{"formula": "Sc2SbS", "sg": "R-3m", "case": "in the Sc2BiS lattice", "xc": "SevenNet-l3i5 (machine-learned potential)", "bulk elastic modulus [GPa]": 80}
{"formula": "calcium osmium cobalt carbide (CaOsCoC2)", "sg": "I-4m2", "xc": "hybrid DFT (HSE06)", "bulk elastic modulus [GPa]": 138}
{"formula": "intermetallic Hf3Co2Ag3", "sg": "P-62m", "xc": "SevenNet-0 (machine-learned potential)", "bulk elastic modulus [GPa]": 113}
{"formula": "intermetallic Sc4PtAg3", "sg": "P4/mmm", "xc": "PET-OMAD-S (machine-learned potential)", "bulk elastic modulus [GPa]": 95}
{"formula": "cadmium mercury zinc selenide (CdHgZnSe3)", "sg": "P3m1", "xc": "DFT (PBEsol)", "bulk elastic modulus [GPa]": 54}
{"formula": "Rb2Cd2AsBi", "sg": "P4mm", "xc": "PET-MAD-S 1.6 (machine-learned potential)", "bulk elastic modulus [GPa]": 22}
{"formula": "titanium hafnium carbide (Ti2HfC)", "sg": "P63/mmc", "xc": "hybrid DFT (HSE06)", "bulk elastic modulus [GPa]": 145}
{"formula": "Ba2Au3Al4As", "sg": "P-4m2", "xc": "DFT (PBEsol)", "bulk elastic modulus [GPa]": 74}
{"formula": "Sc2TeN", "sg": "P4/mmm", "xc": "PET-OMAD-S (machine-learned potential)", "bulk elastic modulus [GPa]": 107}
{"formula": "MoNi3Ag4", "sg": "R3m", "xc": "EAM (force field)", "bulk elastic modulus [GPa]": 122}
{"formula": "TaPt3", "sg": "Pmmn", "xc": "PET-OMat-S (machine-learned potential)", "bulk elastic modulus [GPa]": 256}
{"formula": "iron gallium germanide (Fe5GaGe2)", "sg": "I4/mmm", "xc": "PET-OMat-S (machine-learned potential)", "bulk elastic modulus [GPa]": 162}
{"formula": "Hf2RhZn3", "sg": "P4mm", "xc": "PET-MAD-S 1.6 (machine-learned potential)", "bulk elastic modulus [GPa]": 114}
{"formula": "intermetallic FePdNi", "sg": "Ama2", "xc": "EAM (force field)", "remark": "doubtful: it relaxed to a cell whose proportions differ from the given one's by over 8%", "bulk elastic modulus [GPa]": 156}
{"formula": "SrHfTeO6", "sg": "P312", "xc": "DFT (PBEsol)", "bulk elastic modulus [GPa]": 95}
{"formula": "gold yttrium oxide (AuYO2)", "sg": "R-3m", "xc": "SevenNet-l3i5 (machine-learned potential)", "bulk elastic modulus [GPa]": 112}
{"formula": "cubic strontium molybdenum trioxide", "sg": "Pm-3m", "xc": "hybrid DFT (HSE06)", "bulk elastic modulus [GPa]": 209}
{"formula": "Hg2SnS2Te", "sg": "I4/mmm", "xc": "PET-MAD-S 1.6 (machine-learned potential)", "bulk elastic modulus [GPa]": 50}
{"formula": "BeSnPSb", "sg": "Cc", "xc": "DFT (r2SCAN)", "bulk elastic modulus [GPa]": 64}
{"formula": "intermetallic Hf3Sc3Ru4Ir2", "sg": "P4/mmm", "xc": "SevenNet-l3i5 (machine-learned potential)", "bulk elastic modulus [GPa]": 195}
{"formula": "CrAl", "sg": "P4/nmm", "xc": "DFT (r2SCAN)", "bulk elastic modulus [GPa]": 172}
{"formula": "intermetallic Ru3CuPtNi7", "sg": "Pmmm", "xc": "PET-OMat-S (machine-learned potential)", "bulk elastic modulus [GPa]": 206}
{"formula": "FeAl4", "sg": "I4/m", "xc": "PET-OMat-S (machine-learned potential)", "bulk elastic modulus [GPa]": 117}
{"formula": "zirconium disilicide", "sg": "P6222", "xc": "PET-OMat-S (machine-learned potential)", "bulk elastic modulus [GPa]": 120}